Calculated properties

vdW-DF3-opt1 gives Si9C (space group R3m, No. 160) a density of states N(E) averaged over approximately EF ± 0.2 eV of 0.056 states/eV per atom.
r2SCAN+rVV10 gives SnSi7C8 (space group P-4m2) a ΔEf of -0.18 eV per atom.